Calculations on an O atom (bonded to 3 Ga; 2.47 Å from the defect) at an O vacancy holding two H (charge 0; as two H on metals; the missing O was bonded to 3 Ga; nearest metals Ga at 1.6 Å, Ga at 1.8 Å, Ga at 2.7 Å, Ga at 2.8 Å and Ga at 3.4 Å) in amorphous Ga2O3 with r2SCAN meta-GGA (remark: not checked against measurements; a learned potential made the glass; with the core hole its sign may differ) yield an O 1s XPS binding energy shift (initial-state approximation) referenced to the mean of all O sites in the defect-free film of 0.44 eV and a defect-induced initial-state shift in the O 1s binding energy of the same atom of 0.34 eV.

With HSE06 on r²SCAN geometries, we obtain for an O atom (bonded to 4 In; 3.42 Å from the defect) at an O vacancy (charge 0; the missing O was bonded to 2 In and 1 Ga; nearest metals In at 1.7 Å, In at 1.7 Å, Ga at 2.6 Å, Ga at 3.1 Å and Ga at 3.3 Å) in a-InGaO (In:Ga = 2:1) (remark: such values missed their lab check; a learned potential made the glass; it may ionize in a larger cell) a C_Q(¹⁷O) of -1.41 MHz.